| formula | symmetry | case | method | remark | calculated electronic band gap [eV] |
|---|---|---|---|---|---|
| Li$_{2}$Hg$_{2}$PSb | R3m | -1% [1$\bar{1}$00] uniaxial strain | HSE06 | - | 0.00 |
| BaPdBi2 | Cmcm | - | HSE06 | - | 0.00 |
| Ba6Sr2CaZn3 | Cmm2 | - | BEEF-vdW | - | 0.00 |
| RuCoPbO6 | P312 | - | HSE06 | doubtful | 1.10 |
| Cs-Cu compound CsCu | Pm$\bar{3}$m | at the lattice parameters of CsAu | PBEsol+SOC | - | 0.00 |
| potassium rubidium magnesium arsenide (KRbMg$_{2}$As$_{2}$) | P4mm | - | M06-HF | - | 5.61 |
| barium gallium tantalum oxide (Ba$_{2}$GaTaO$_{6}$) | Fm$\bar{3}$m | - | HSE06 | - | 5.49 |
| Rh-Cd-Hg compound Rh$_{2}$CdHg$_{3}$ | Cmmm | -3% [010] uniaxial strain | PBEsol | - | 0.00 |
| Fe-Co compound Fe$_{2}$Co | P$\bar{3}$m1 | -3% (0001) biaxial strain | PBEsol+SOC | - | 0.00 |
| cadmium zinc sulfide (CdZnS$_{2}$) | P$\bar{4}$m2 | -0.8% [001] uniaxial strain | MS1 | - | 1.92 |
| indium gallium aluminum phosphide (InGa$_{2}$Al$_{3}$P$_{6}$) | P$\bar{4}$m2 | - | EV93 | - | 2.02 |
| magnesium cadmium sulfide (Mg$_{2}$Cd$_{3}$S$_{5}$) | I$\bar{4}$m2 | - | TPSS | - | 2.03 |